Computed values

With LDA, we obtain for held-flat layered hexagonal GaN with As on the anion site at 4.17% occupancy (unstrained Ga48N46As2 supercell) (remark: not checked against measurements) a ΔE relative to wurtzite of 510.6 meV per formula unit.

With r2SCAN on r2SCAN+rVV10 geometries, we obtain for the reaction W-O + NH3 → W-NH2 + H-O of one molecule with one W-O bond in amorphous WO3 network (representative 1.69 Å W–O bond, attacked W with 6 O neighbours, leaving O with 1 W neighbours) (remark: barely checked against measurements; a learned potential made the glass; its cells are open ones, with large voids; probably about 0.2 eV too low, to judge by coupled cluster on molecules; the search is unsure in glasses with a metal; the attacked bond doesn't fully break) a saddle-point energy (isolated molecule + pristine glass taken as zero) of 1.05 eV.

Calculations on the Mn_Al defect in corundum (aluminum(III) oxide) (charge -1, spin 5/2, about C3 symmetry, nucleus: Al with 6 O at 1.83 to 2.02 Å, 2.82 Å from the atom with the most spin, mean of 3 alike) with DD-PBE0 on HSE06 geometries (remark: the isotropic part lacks core polarization) yield a ²⁷Al isotropic hyperfine coupling constant of -0.12 MHz and a ²⁷Al anisotropic hyperfine constant b (A∥ = a + 2b) of 0.83 MHz.

With HSE06, we obtain for the Sn_Si defect in zircon-type ZrSiO4 (remark: the host's gap may be too narrow) a (0/2-) defect level above the top of the valence band of 5.31 eV and a (0/2-) defect level below the bottom of the conduction band of 1.15 eV.

Calculations on gaseous Pt(MeCp)HMe2 (name: hydridodimethyl(methylcyclopentadienyl)platinum) with ωB97X-D3(BJ) yield a smallest C-Pt-MeCp angle of 128 degrees, a largest C-Pt-MeCp angle of 130 degrees and a H-Pt-MeCp angle of 132 degrees.

Calculations on diffusion of the Si self-interstitial along the coincidence interface of tetragonal MoSi2(110) with Ru(0001) (matched at 7:19 surface cells, rotated by 4.2°, Ru strained by 1.6% and 1.3%) with PBEsol (remark: the same calculation in r2SCAN missed its lab check; an idealized interface; metastable, as the host can rebuild around the defect; the defect probably lies lower away from the interface) yield a point-defect segregation energy from bulk MoSi2 (negative if exothermic) of -2.83 eV.

With r2SCAN+rVV10, we obtain for the band of the Mo-O stretch of O bonded to Mo and Si (mixed with the Si-O stretch of O bonded to Mo and Si; one mode per cell) at the reacting site before the step O-H* + O-MoO2Cl* → (O)2MoO2* + HCl (earlier: MoO2Cl2 binds at O-H and loses Cl as HCl) on Si(100)-(2×1), with one OH and one H on each dimer, and every OH on the same side of the row (1.2 nm² cell) (remark: not checked against measurements) an absolute IR intensity A per cell (E-field perpendicular to the surface) of 150 km/mol.

With r2SCAN on HSE06 geometries, we obtain for S_C–Ti_Si in 4H-carborundum (4H polytype, charge +1, spin 1/2, on the quasi-cubic site of C and the quasi-cubic site of Si, about Cs symmetry, nucleus: Ti with 4 C at 1.97 to 2.40 Å, 1 S at 2.39 Å and 1 Si at 2.64 Å, part of the defect and with the most spin) (remark: transition-metal guests' couplings missed their lab check; not fully relaxed; the orbital term is left out, and may be large; in a test radical the isotropic part was over 25% off the all-electron value) an axial component of the ⁴⁷Ti hyperfine tensor, (A∥ − a_iso)/2 of 10.1 MHz.

With rev-vdW-DF2, we obtain for an ordered monolayer of the alcohol C10H5F17O (R-OH → RO* + ½ H2, R = 1H,1H,2H,2H-perfluorodecyl) on pristine Cu(100) (Γ = 3.16 molecules nm⁻², 1/cell) a number of gauche torsions along the tails, Ng of 0 per cell, an average number of bonds to the surface of 4 per molecule and a bond length ⟨r(O_mol–Cu_surf)⟩ of 2.18 Å.

Calculations on H3O⁺-promoted hydrolysis of the Si–O bond in the Hf silicate model cluster SiF3-OHf(OH)3 in water (3 additional explicit water molecules, 1 M etchant, associative mechanism) with r2SCAN-D4/SMD//B3LYP-D4 (remark: this method missed its lab check; includes the metal's uptake of water; the metal may hold too few waters; forms with a further bridge, which can be much lower, were left out) yield a product-complex free energy at 25 °C, referenced to the free reactants of -33.3 kJ/mol.

Calculations on the Pd_In defect in Al3 In1 P4 (space group P-43m) (ordered alloy) with HSE06 yield a shortest Pd–P bond length, q = +1 of 2.34 Å, a Pd off-site displacement, q = +1 of 0.16 Å, a shortest Pd–P bond length, q = 0 of 2.39 Å, a Pd off-site displacement, q = 0 of 0.01 Å, a shortest Pd–P bond length, q = -1 of 2.38 Å and a Pd off-site displacement, q = -1 of 0.14 Å.

With r2SCAN, we obtain for a Zn atom (bonded to 4 O at 1.92 to 2.44 Å) in amorphous In-Zn-O with In:Zn = 1:5 (pristine, quenched model 3) (remark: such values missed their lab check; a learned potential made the glass) a ⁶⁷Zn quadrupole coupling constant (C_Q) of 42.1 MHz and an electric field gradient asymmetry parameter of 0.20.